Computed values

r2SCAN+rVV10 run on K6YZr4Se10 in P-1 finished: largest atomic moment = 0.46 μB, magnetisation = 0.00 T, lead of parallel spins over the best other order = -6 meV per magnetic atom
r²SCAN run on CuW₄Zr in No. 129 finished: bulk modulus = 233 GPa
r²SCAN run on magnesium tungstate in No. 2 finished: magnetic moment = 0.00 μB per atom
r²SCAN run on NiBa₄O₅ in No. 87 finished: volume = 18.5 Å³ per atom
r²SCAN run on Sc₃LuAs₄ in No. 221 finished: formation energy = -1.60 eV per atom
r²SCAN run on MgCaBaH₆ in No. 146 finished: calculated least direct gap = 3.78 eV
r2SCAN+U run on NiFe₂P₂O₈ in No. 14 finished: calculated band gap = 2.77 eV
HSE run on Y13HfGe7Se7 in C2 finished: magnetic moment = 0.00 μB per atom
GGA-PBEsol run on W2Co3Si in P63/mmc, (11-21) surface, no spin finished: surface energy = 3.36 J/m²
r2SCAN+rVV10 run on Cd₃MgTe₄(210) surface in No. 215 finished: surface energy = 0.46 J/m²
r²SCAN run on Nb₃Pb₂AgO₁₀ in No. 156 finished: density = 7.16 g/cm³, cohesive energy = 5.80 eV/atom
r2SCAN+rVV10 run on IrBa₂ in No. 194 finished: volume = 42.2 Å³ per atom
r²SCAN run on FeCoGe2 in P21, (201) surface finished: surface energy = 1.27 J/m²
r²SCAN run on IrRuTe₄ in No. 14 finished: formation energy = -0.32 eV per atom
r²SCAN run on zirconium diantimonide(110) surface in No. 129 finished: surface energy = 0.64 J/m²
GGA-PBEsol run on ScZr2Pd2 in I4/mmm finished: calculated band gap = 0.00 eV